| Formula | System | Theory | Remark | Result |
|---|---|---|---|---|
| O$_{3}$ on the 0.25 ML hcp-O (2×2) precovered Ru(0001) surface | 0.99 intact molecules per nm² | r²SCAN+rVV10 | a lower site may have been missed; at best metastable, as a reacted form is lower in r2SCAN+rVV10 | shortest bond from adsorbate O to surface Ru 1.95 Å; largest change in O-O bond length on adsorption 0.215 Å |
| antipolar Pbca-Hf$_{0.5}$Zr$_{0.5}$O$_{2}$ with 9.38% of the host cations replaced by aluminum and 9.38% by phosphorus | zero pressure, one Hf$_{13}$Zr$_{13}$Al$_{3}$P$_{3}$O$_{64}$ SQS | HSE06 on r²SCAN+rVV10 geometries | not checked against measurements | energy relative to the monoclinic phase 178.3 meV per formula unit |
| polar tetragonal (P4mm) PbZr$_{0.5}$Ti$_{0.5}$O$_{3}$(001) slab between the (001) faces of two short-circuited copper electrodes | 17 cation planes thick, ending in PbO, ordered alloy, fcc Cu strained to fit the film, single domain | RPBE on r²SCAN+rVV10 geometries | not checked against measurements; an interface reacted | out-of-plane electric field in the film (negative if it opposes the polarization) -0.4 MV/cm |
| amorphous In-Zn-O with In:Zn = 1:2 | In atom (bonded to 6 O; 3.83 Å from the defect) at an O vacancy holding one H (charge -1; as H on metal; the missing O was bonded to 1 In and 2 Zn; nearest metals Zn at 1.8 Å, Zn at 2.0 Å, In at 2.2 Å, In at 3.2 Å and Zn at 3.3 Å) | DFT (r2SCAN) | not checked against measurements; a learned potential made the glass; it may ionize in a larger cell; metals trap two of the electrons, and in HSE06 such forms are almost never as stable as charge +1; without the cell's charged background, about 0.2 eV higher per unit of positive charge; with the core hole its sign may differ | initial-state In 1s binding-energy shift (relative to its element's mean in the defect-free film) -0.33 eV; initial-state In 1s binding-energy shift (relative to the same atom without the defect) -0.17 eV |